Simulation summary

With r2SCAN+rVV10, we obtain for RbPdSe (C2/m, monoclinic) a CIELAB lightness L* of 55, a color coordinate a* of 15, a CIELAB b* (+ yellow, − blue) of 19 and a C* of 24. Calculations on Ba3Pt2Ag2Zn4 (P-3m1, trigonal) with r²SCAN yield an intensity reflection coefficient at 450 nm of 48 %, an intensity reflection coefficient at 550 nm of 57 %, an intensity reflection coefficient at 633 nm of 56 % and an intensity reflection coefficient at 650 nm of 56 %.